First-principles data

At the r2SCAN level, ordered W1.5Mo0.5N3 (#4) shows a largest atom-resolved magnetic moment of 0.86 Bohr magnetons, a magnetization of 0.00 T, an absolute spin polarisation at the Fermi level of 0.00 % and an energy by which FM order is favored over the best competing order of -27 meV per magnetic atom. According to r2SCAN+U+rVV10, NaNi2CoO4 (P21/m) has a largest atom-resolved magnetic moment of 1.64 Bohr magnetons, a magnetization of 0.00 T and an energy by which FM order is favored over the best competing order of -68 meV per magnetic atom.